## YCo3ZnB in P6/mmm
DFT (r2SCAN) results
average Bader charge of Y: 1.67 e
average Bader charge of Co: -0.31 e
average Bader charge of Zn: -0.24 e
average Bader charge of B: -0.49 e

## PbMnO3 in P2/c
r2SCAN+U+rVV10 results
average Bader charge of Pb: 1.35 e
average Bader charge of Mn: 1.96 e
average Bader charge of O: -1.10 e

## Ca2RhIrGe2 in Ibam
DFT (r2SCAN) results
average Bader charge of Ca: 1.34 e
average Bader charge of Rh: -0.67 e
average Bader charge of Ir: -1.00 e
average Bader charge of Ge: -0.50 e

## LaTi2Sn in Cmcm
DFT (r2SCAN) results
average Bader charge of La: 1.17 e
average Bader charge of Sn: -1.87 e

## SrMn4F12 in Im-3m
r2SCAN+U results
average Bader charge of Sr: 1.74 e
average Bader charge of Mn: 1.88 e
average Bader charge of F: -0.77 e

## ZnAl2Te4 in Fd-3m
r2SCAN+rVV10 results
average Bader charge of Zn: 0.60 e
average Bader charge of Al: 1.98 e
average Bader charge of Te: -1.14 e

## K2AgPbBr6 in P2_1/c
r2SCAN+rVV10 results
average Bader charge of K: 0.86 e
average Bader charge of Ag: 0.62 e
average Bader charge of Pb: 1.22 e
average Bader charge of Br: -0.59 e

## BaNi2In2 in C2/m
DFT (r2SCAN) results
average Bader charge of Ba: 1.20 e
average Bader charge of Ni: -0.54 e
average Bader charge of In: -0.06 e

## CsKIn2I8 in R-3
r2SCAN+rVV10 results
average Bader charge of Cs: 0.86 e
average Bader charge of K: 0.84 e
average Bader charge of In: 1.15 e
average Bader charge of I: -0.50 e

## MnFe3P2 in Pm
DFT (r2SCAN) results
average Bader charge of Mn: 0.82 e
average Bader charge of Fe: 0.36 e
average Bader charge of P: -0.95 e

## TiMnGa in P6_3/mmc
DFT (r2SCAN) results
average Bader charge of Ti: 1.10 e
average Bader charge of Mn: -0.16 e
average Bader charge of Ga: -0.94 e

## Tb2Rh3Ge5 in Ibam
DFT (r2SCAN) results
average Bader charge of Tb: 1.64 e
average Bader charge of Rh: -0.87 e
average Bader charge of Ge: -0.14 e

## NiPdPtAu in P4mm
DFT (r2SCAN) results
average Bader charge of Ni: 0.44 e
average Bader charge of Pd: -0.12 e
average Bader charge of Pt: -0.27 e
average Bader charge of Au: -0.05 e

## Sc2ZrC2 in R-3m
DFT (r2SCAN) results
average Bader charge of Sc: 1.24 e
average Bader charge of Zr: 1.98 e
average Bader charge of C: -2.23 e

## C28H24N2O4S4 in P-1
r2SCAN+rVV10 results
average Bader charge of C: 0.19 e
average Bader charge of H: 0.04 e
average Bader charge of O: -1.20 e
average Bader charge of N: -1.26 e
average Bader charge of S: 0.30 e

## cubic CaSiO3 perovskite in Pm-3m
DFT (r2SCAN) results
average Bader charge of Ca: 1.60 e
average Bader charge of Si: 3.36 e
average Bader charge of O: -1.65 e